Calculated properties

## RuNiSi2 [No. 4], -3% [001] uniaxial strain
MACE-MPA-0 (machine-learned potential) results
V/N: 12.1 Å^3/atom

## Ba2ZrNbO6 [No. 123]
SevenNet-0 (machine-learned potential) results
V/N: 14.9 Å^3/atom

## VTaGe4 [No. 26]
GGA-PBEsol results
formation energy: -0.21 eV atom⁻¹

## TiNbMo2 [No. 44], uniaxial ε_[100] = +1.6%, ε_⊥ = 0
PET-OMat-S (machine-learned potential) results
strain energy: 3.767 meV atom⁻¹
uniaxial tensile stress (negative in compression): 4.516 GPa

## Ti2CO2 [No. 119], at a pressure of 9 GPa
GGA-PBEsol results
V/N: 11.2 Å^3/atom

## InCuO [No. 67]
GGA-PBEsol results
unit-cell parameter a: 5.946 angstrom
unit-cell edge length b: 8.506 angstrom
c-axis length: 4.037 angstrom
crystal density: 6.322 g/cm³
mean nearest-neighbour distance: 1.992 angstrom

## CaZrTa2O8 [No. 5], ε_biax = -1.5% in the (100) plane
MACE-MPA-0 (machine-learned potential) results
strain energy: 5.547 meV atom⁻¹
mean biaxial stress (tension positive): -5.023 GPa

## Sr3Ru2S7 [No. 12]
optB88-vdW results
near-Fermi-level density of states (DOS, window half-width ≈ 0.4 eV): 0.517 states/eV per atom

## TaMoCo4 [No. 187]
MACE-MPA-0 (machine-learned potential) results
K_0: 219 GPa

## CsLuS2 [No. 166]
GGA-PBE results
m_h* (harmonic average over directions): 0.526 mₑ

## TaNbTe4 [No. 187]
rev-vdW-DF2 results
near-Fermi-level density of states (DOS, window half-width ≈ 0.2 eV): 0.984 states/eV per atom

## Al3PN2 [No. 36], uniaxial ε_[001] = -4.5%, ε_⊥ = 0
CHGNet 0.3.0 (machine-learned potential) results
strain energy: 12.87 meV atom⁻¹
uniaxial tensile stress (negative in compression): -6.544 GPa